PBE linear response predicts that MgMnGe (space group P4/nmm) (transition: Néel) has a paramagnetic Curie temperature θp from linear-response theory of 1532 K.
PBE linear response gives Mn7Bi8 (space group P-3m1) (transition: Curie) a paramagnetic Curie temperature θp from linear-response theory of 726 K and a magnon bandwidth from linear-response theory of 170 meV.
r2SCAN linear response gives Mn3AsTe2 (space group R-3m) (transition: Curie) a paramagnetic Curie temperature θp from linear-response theory of 70 K and a magnon bandwidth from linear-response theory of 121 meV.
r2SCAN linear response predicts that Ca3MnAsF5 (space group P4/nmm) (transition: Néel) has a paramagnetic Curie temperature θp from linear-response theory of -2905 K.